Simulation summary

Task: estimate the GGA-PBEsol result for V2C (P-31m) (remark: without LO-TO splitting).
Answer: highest-frequency Γ mode without LO–TO splitting 739 cm^-1

Task: estimate the r²SCAN result for Sr2LaTaO6 (C2/m).
Answer: CBM effective mass 0.80 m₀

Task: estimate the OFR2 result for CdSiBi2 (I-42d).
Answer: theoretical E_gap 0.0 eV

Q: What does r²SCAN give for Ag4Al (C2/m)?
A: The e-ph coupling constant is 0.333 and the electron MFP at 300 K is 17.63 nm.

Task: estimate the HISS result for BaAuSi2P3 (P2_1/m).
Answer: theoretical E_gap 1.7 eV

Q: What does SevenNet-0 (machine-learned potential) give for AlCoRhNi (Pmmm)?
A: The compression modulus is 164 GPa.

Q: What does r²SCAN give for Al3NAs2 (I-4m2) (at 4 gigapascals)?
A: The volume is 17 Å³ per atom.

Task: estimate the MACE-MPA-0 (machine-learned potential) result for LaZrNi4Ga2 (P-6m2).
Answer: compression modulus 99 GPa